Simulation summary

compound & space group & method & polycrystalline shear modulus in the Voigt-Reuss-Hill approximation [GPa] & Young's modulus (Voigt–Reuss–Hill average) [GPa] & ν$_{VRH}$ & polycrystalline longitudinal sound velocity [km/s] & isotropic aggregate V$_{S}$ [km/s] & Debye characteristic temperature from elastic data [K] \\
\hline
PtPd8Zn2 & C2/m & SevenNet-0 (machine-learned potential) & 33.85 & 95.00 & 0.403 & 4.225 & 1.701 & 231.6 \\